Calculated properties

* reaction SiCH2CHCH2* → CH2CHCH2* + Si* on Si-terminated PtSi(011) (axes b < a < c): harmonic transition-state theory on r²SCAN+rVV10//rev-vdW-DF2 (remark: the same calculation in rev-vdW-DF2 missed its lab check on barriers) lg(k_fwd/s⁻¹) at 200 °C 6.6, lg(k_fwd/s⁻¹) at 300 °C 7.9, lg(k_fwd/s⁻¹) at 400 °C 8.8, log10(k_rev/s⁻¹) at 300 °C, per site at unit coverages 7.9
* Mg-doped GaAs (F-43m, 6.25% of Ga sites substituted, 1.4×10²¹ cm⁻³), periodic dopants in the neutral charge state, lattice vectors of the r2SCAN-relaxed undoped host, spin-orbit effects omitted: LAK on r²SCAN geometries (remark: not checked against measurements) hole–dopant coupling strength (RMS matrix element × cell volume, Δk = 0.78 Å⁻¹, 0.29 eV from the VBM) 51 eV Å³
* Na-doped wurtzite Zn₀.₆₇Mg₀.₃₃O with 4.17% cation substitution and compensating O vacancies on 2.08% of O sites, stress-free, Zn₃₀Mg₁₆Na₂O₄₇ SQS supercell, one configuration, monodomain: HSE (remark: not checked against measurements) C11 191 GPa, C12 105 GPa, C13 91 GPa, C33 173 GPa, C44 44 GPa
* an isolated pair of neutral Pd and Pt atoms, lowest electronic state found, relative to the separate atoms: scalar-relativistic CCSD(T) (remark: not checked against measurements; lacks spin-orbit coupling, which matters here) interaction energy ΔE_int at 1.8 Å 4.391 eV, interaction energy ΔE_int at 2 Å -0.057 eV, interaction energy ΔE_int at 2.2 Å -1.480 eV
* reaction Ir(acac)* → Ir(CH3C(O)CC(CH3)O)* + H* on Ir(111), acac: acetylacetonate: rev-vdW-DF2 (remark: this method missed its lab check) reaction barrier measured from the adsorbed reactant 0.90 eV
* the gas-phase reaction RuCp2 + Si(OH)3(Si(OH)3) → Ru(Si(OH)3)Cp + Si(OH)3(cyclo[CHCHCHCHCH]), second reactant: a molecular model of an oxygen vacancy, which is an Si-Si bond; surface modeled: silica: PW6B95-D3(BJ)//ωB97X-D3(BJ) (remark: not checked against measurements) enthalpy of the singlet transition state for step 2 of 2 relative to the separated reactants at 298 K 137.4 kJ/mol
* amorphous mixed oxide of indium, gallium and zinc in the atomic proportions 4:1:1, O atom (bonded to 3 In and 1 Zn; 3.21 Å from the defect) at interstitial H (charge -1; as H on metal; nearest metals In at 1.8 Å, In at 1.9 Å, Zn at 3.1 Å, In at 3.3 Å and Ga at 3.3 Å): HSE06 on r²SCAN geometries (remark: such values missed their lab check; a learned potential made the glass; usually not the lowest form at this charge; the sign means little, as η is near 1) ¹⁷O C_Q 2.03 MHz
* +2 charged peroxide defect (self-trapped holes) in amorphous indium gallium zinc oxide (In:Ga:Zn = 1:1:2), in a few-Å radius around a VBM O site, initial first shell: 1 Ga at 1.82 Å and 3 Zn at 1.90, 2.03, 2.22 Å: DD-PBE0 (remark: a learned potential made the glass; not checked against measurements, and a related check on crystals missed; a single hole may be bound too weakly; one site in one model; includes a lasting rearrangement of the glass) effective Hubbard correlation energy U of the defect -0.15 eV
* B-Ta2O5 in C2/c, P on Ta's site: r²SCAN with HSE06 band edges zero-phonon line for hole capture in charge state -2 3.69 eV, reorganization energy for hole capture by the q = -2 defect 1.18 eV, mean phonon energy ħω for hole capture at q = -2 85 meV, lower-bound Huang-Rhys factor for capture of a hole by the defect with charge -2 13.8, classical activation energy for non-radiative capture of a hole by the defect with charge -2 1.34 eV, full width at half maximum of the emission band at 300 K for hole capture at charge -2 0.77 eV
* gaseous W(CF3)F4, name: tetrafluoro(trifluoromethyl)tungsten: ωB97M-V//ωB97X-D3(BJ) (remark: not checked against measurements) adiabatic electron affinity (EA_a) 3.04 eV
* oxygen interstitial (O_i) in low-density amorphous InGaZnO₄, density 5.24 g/cc, at a site where it rests at charge 0 as a peroxide ion, with O bonded to Ga at 1.91 Å, Ga at 1.95 Å, and O bonded to In at 2.17 Å, Fermi level at the conduction band minimum, against ½O2: HISS (remark: a learned potential made the glass; not checked against measurements, and a related check on crystals missed; one site in one model) charged-state formation energy (q = 0) 1.19 eV, charged-state formation energy (q = -2) -1.46 eV
* clean Si₀.₅Ge₀.₅(001)-(2×1) surface of a layer commensurate with the silicon lattice (−2.0% in-plane strain), reaction As (adatom) + Si (top layer) → As (top layer) + Si (adatom) (an adatom's exchange into the top layer), 2.36 nm² supercell: HSE06-D3(BJ)//r²SCAN+rVV10 (remark: not checked against measurements; one random arrangement of the alloy) forward reaction barrier, Ea,fwd 0.98 eV, activation energy of the reverse reaction 0.66 eV
* amorphous Ga-Zn mixed oxide with a molar Ga-to-Zn ratio of 1:5, O atom (bonded to 1 Ga and 3 Zn; to 1 Ga and 2 Zn without the defect; 3.23 Å from the defect) at interstitial H (charge -1; as H on metal; nearest metals Zn at 1.6 Å, Zn at 2.7 Å, Zn at 2.8 Å, Zn at 3.0 Å and Zn at 3.2 Å): HSE06 on r²SCAN geometries (remark: such values missed their lab check; a learned potential made the glass; usually not the lowest form at this charge; includes a lasting rearrangement of the glass; the sign means little, as η is near 1) ¹⁷O C_Q -4.04 MHz
* splitting of chemisorbed C₂H₅ into adsorbed C₂H₄ and a hydrogen adatom on Si-terminated NiSi₂(111): r²SCAN+rVV10//rev-vdW-DF2 (remark: the same calculation in rev-vdW-DF2 missed its lab check) reaction barrier measured from the adsorbed reactant 1.90 eV
* Si-substituted Pca2₁ Hf₀.₅Zr₀.₅O₂, 3.12% of cation sites, stress-free, one SQS (Zr₁₆Hf₁₅SiO₆₄), homogeneous switching, polar layers become spacers and spacers become polar: r²SCAN+rVV10 (remark: not checked against measurements; another path to the same state is lower) polarisation switching barrier 79.7 meV per formula unit
* IrAl/Hf₀.₅Zr₀.₅O₂/IrAl capacitor (polar Pca2_1 (001) film, (110) electrodes, short-circuited), 8 cation planes thick, ordered alloy, CsCl-type IrAl strained to fit the film, abrupt single-domain model, polarization counted from cubic fluorite, polarized from bottom to top, with one O vacancy in the outermost layer at the bottom interface, one per 79 Å², neutral cell: RPBE on r²SCAN+rVV10 geometries (remark: not checked against measurements) ΔE_vac (ref. O₂, 0 K, uncorrected) 2.64 eV
* MgO in Fm-3m, N on O's site, charge +1, 2 unpaired electrons, no free-carrier scattering, 1e20 defects/cm³: PBEsol (partly with r²SCAN force constants) + T-matrix and Boltzmann transport (remark: the same calculation in r2SCAN missed its lab check on dopants that give free carriers; the defect's scattering is probably a little low; leaves out scattering by the defect's spin or reorientation; sensitive to a small gap between the defect's levels) phonon thermal conductivity degradation (T = 300 K) 33 %, additional thermal resistivity at 300 K 9.1 m K/kW
* gas-phase dissociative electron attachment e⁻ + Nb(NtBu)(OH)3 → Nb(NtBu)(OH)2⁻ + OH: B2GP-PLYP-D3(BJ)//ωB97X-D3(BJ) (remark: not checked against measurements) thermochemical threshold at 0 K 4.37 eV
* slab model of the tetragonal HfO₂ (100) surface (P42/nmc, free-standing, 8 cation layers), Miller indices referred to a 3.6 × 3.6 × 5.2 Å cell, under -1.5% biaxial strain, clean surfaces: r²SCAN+rVV10 (remark: not checked against measurements; the film left that phase as it relaxed, and what it became depends on the search) mean cation q_Bader (cation layer 1 from the surface, two-face average) 2.60 e, mean cation q_Bader (cation layer 2 from the surface, two-face average) 2.63 e, mean cation q_Bader (cation layer 3 from the surface, two-face average) 2.64 e, mean cation q_Bader (cation layer 4 from the surface, two-face average) 2.65 e
* N_O defect in a-In-Ga-Zn-O with a cation ratio of In:Ga:Zn = 3:1:2: DD-PBE0 (remark: a learned potential made the glass; not checked against measurements, and a related check on crystals missed; a single hole may be bound too weakly) standard deviation over sites of the effective correlation energy U 0.94 eV
* CH₂NH on the Al/Rh-terminated (110) surface of RhAl: rev-vdW-DF2 shortest C-Rh distance (adsorbate C, surface Rh) 2.15 Å, shortest N-Al distance (adsorbate N, surface Al) 1.91 Å, shortest N-Rh distance (adsorbate N, surface Rh) 2.21 Å, length of the C–H bond in the adsorbed state 1.10 Å, length of the C–N bond in the adsorbed state 1.46 Å, length of the N–H bond in the adsorbed state 1.03 Å
* Ti2Cu in I4/mmm, r2SCAN structure: LAK + Boltzmann transport with a constant mean free path (remark: the same calculation in r2SCAN missed its lab check) 295 K ordinary Hall coeff. (low field, B along a, − for electrons, + for holes) 6.15 ×10⁻¹⁰ m³/C, normal Hall coefficient at 295 K in a weak magnetic field parallel to c (negative for n-type conduction) 1.63 ×10⁻¹⁰ m³/C, direction-averaged ordinary low-field Hall coefficient RH at 295 K (negative for electrons) 4.64 ×10⁻¹⁰ m³/C
* Ru(0001), with a quarter layer of O in hcp hollows (2×2), surface O atom (bonded to 3 Ru, and to Ta of the adsorbate; 0.1 Å above the adsorbate-free surface's top heavy atom) beside intact adsorbed TaCl5, coverage 0.99 per nm²: r²SCAN ΔSCF on r²SCAN+rVV10 geometries (remark: its lab check passed, but had no case like this) O 1s BE (vs. EF, one-point calibration to experiment) 531.01 eV
* niobium ruthenium boride (NbRuB) in Pmma, orthorhombic, relaxed using the r2SCAN functional, b the shortest axis and a the longest: GGA-PBEsol product of bulk resistivity and electron mean free path for current along a, with constant mean free path 22.6 ×10⁻¹⁶ Ω m², product of bulk resistivity and electron mean free path for current along b, with constant mean free path 7.85 ×10⁻¹⁶ Ω m², product of bulk resistivity and electron mean free path for current along c, with constant mean free path 35.0 ×10⁻¹⁶ Ω m², resistivity scaling figure of merit ρλ (constant-λ approximation, from orientation-averaged σ) 15.0 ×10⁻¹⁶ Ω m²
* clean W(110), inhibitor layer of trimethylamine (bound by NMe3 → C3H8N* + ½ H2), surface cell area 1.48 nm²: r²SCAN+rVV10 (remark: this method missed its lab check on layers' densities and losses; its electronic state is in doubt) saturation coverage, until sites run out or further molecules gain over 1.2 eV less than the first 3.4 molecules per nm²
* gas-phase reaction PH2(NEt2) → PH3 + EtN=CHMe: transition-state theory on ωB97M(2)//PBE0-D3(BJ) (remark: not checked against measurements) base-10 logarithm of the high-pressure limiting rate constant (in s⁻¹) at 200 °C -23.3, base-10 logarithm of the high-pressure limiting rate constant (in s⁻¹) at 300 °C -16.8, base-10 logarithm of the high-pressure limiting rate constant (in s⁻¹) at 400 °C -12.3
* reaction H2O* + O* → 2 OH* on Sc/Si-terminated ScSi(010) (axes c < a < b): RPBE//rev-vdW-DF2 (remark: the program warned about an electronic state; a lower minimum lies just before the saddle; the top lies below the separated reactants or products) reaction barrier referenced to the separately adsorbed reactants -0.15 eV
* antipolar orthorhombic (Pbca) Hf₀.₅Zr₀.₅O₂ co-doped with 12.5 cat.% Lu and 12.5 cat.% Ta, fully relaxed Hf₁₂Zr₁₂Lu₄Ta₄O₆₄ supercell, one special quasi-random structure: r²SCAN+rVV10 (remark: not checked against measurements) shortest axis of the pseudocubic unit cell 5.013 Å, length of the middle pseudocubic axis 5.072 Å, longest edge of the pseudocubic cell 5.235 Å
* V_O–2H complex near the a-SiO₂/a-InGaZnO₄ interface in model 2, 5.7 Å into the a-SiO₂ from interface 2: TASK (remark: one site in one model; a metastable level in HSE06; the same calculation in HSE06 missed its lab check) (+2/0) charge transition level above the VBM of amorphous InGaZnO₄ 0.50 eV
* monoclinic (P21/c) ZrO2 with Si on 12.5% of the cation sites, stress-free, one quasi-random Zr28Si4O64 cell: GGA-PBEsol (remark: a more distorted form of the stress-free monoclinic phase is lower) tr(ε^S)/3 (static, relative) 21.1, smallest principal static relative permittivity, strain-clamped 17.2, intermediate principal static dielectric constant at constant strain 21.2, highest principal static k value at fixed strain 24.9
* TiN/o-Hf₀.₅Zr₀.₅O₂/TiN stack in short circuit ((001)-oriented Pca2_1 film, Ti-terminated (111) electrodes), 8 cation planes thick, ordered alloy, rock-salt TiN strained to fit the film, abrupt single-domain model, polarization counted from cubic fluorite, with 1 O removed for each outermost cation at its top interface: TASK on r²SCAN+rVV10 geometries (remark: not checked against measurements; a band edge is near the Fermi level in r2SCAN+rVV10, so carriers may spill into the film) interface-averaged electron Schottky barrier in the up-polarized state minus that in the down-polarized state -0.48 eV
* strontium palladium arsenide (SrPdAs) in P6₃/mmc, hexagonal, at the r2SCAN equilibrium geometry: r²SCAN + Boltzmann transport with a constant mean free path (remark: not checked against measurements) transverse orbital magnetoresistance Δρ/ρ at Bλ = 100 T nm (averaged over three axes) 0.39 %, transverse orbital magnetoresistance Δρ/ρ at Bλ = 1000 T nm (averaged over three axes) 23 %, three-axis-averaged longitudinal orbital magnetoresistance at Bλ = 100 T·nm 0.099 %, three-axis-averaged longitudinal orbital magnetoresistance at Bλ = 1000 T·nm 2.0 %